Simulation summary

B2NP (R3m, no. 160), +2% biaxial strain in the (0001) plane, other dimensions held; DFT-LDA; wavenumber of the lowest-lying optical phonon at the Brillouin zone centre (negative if imaginary) 292.0 cm^-1
Al2GaP2N (P3m1, no. 156); GGA-PBEsol; wavenumber of the lowest-lying optical phonon at the Brillouin zone centre (negative if imaginary) 79.83 cm^-1
Zn3Cs2N2O (P6/mmm, no. 191); DFT-LDA; wavenumber of the lowest-lying optical phonon at the Brillouin zone centre (negative if imaginary) -150.8 cm^-1
In4GaP3Sb2 (Cm); GGA-PBEsol; wavenumber of the lowest-lying optical phonon at the Brillouin zone centre (negative if imaginary) 28.29 cm^-1